NiPd2Si4 in C2/m
functional: LDA (VWN)
remark: doubtful: it includes the strain energy of another functional's geometry
Pd3Si4–Ni3Si4 mixing energy (C2/m endmembers as reference): 3.057 meV/atom